First-principles data

Ti3Ta2Nb2Ru7 in Pm was studied in TM, where its near-Fermi-level density of states (DOS, window half-width ≈ 0.4 eV) equals 0.559 states/eV per atom.

Within DFT-PBEsol, a Ti atom occupying a Nb lattice site (Ti_Nb) in A15 Nb3Rh (1 in 24) is found to have a near-Fermi-level density of states (DOS, window half-width ≈ 0.4 eV) of 0.888 states/eV per atom.

Hf2Mn3Ga in R-3m was studied in DFT (LDA), where its near-Fermi-level density of states (DOS, window half-width ≈ 0.4 eV) equals 1.185 states/eV per atom.

An Al atom occupying a Zn lattice site (Al_Zn) in Pd9Cu2Zn in No. 123 (1 in 4) was studied in DFT (r2SCAN), where its near-Fermi-level density of states (DOS, window half-width ≈ 0.4 eV) equals 0.853 states/eV per atom.

Sc2Ir3Ga in No. 164 was studied in optB88-vdW, where its near-Fermi-level density of states (DOS, window half-width ≈ 0.4 eV) equals 0.230 states/eV per atom.

Within DFT-PBEsol, HfRhAl in No. 62 is found to have a near-Fermi-level density of states (DOS, window half-width ≈ 0.4 eV) of 0.498 states/eV per atom, a G_H of 42.69 GPa, a Young's modulus E in the Hill approximation of 117.7 GPa, a ν_H of 0.378, a polycrystalline longitudinal sound velocity of 4.603 km/s and a polycrystalline transverse sound velocity of 2.038 km/s.

Within DFT (r2SCAN), a neutral Zn interstitial in Y3Zn in P4/mmm (32-atom cell) is found to have a near-Fermi-level density of states (DOS, window half-width ≈ 0.4 eV) of 1.165 states/eV per atom.

P substituting for Se (site 2 of 2) in Sc4Se3S in Cmmm (1 in 12) was studied in HSEsol, where its near-Fermi-level density of states (DOS, window half-width ≈ 0.4 eV) equals 0.400 states/eV per atom.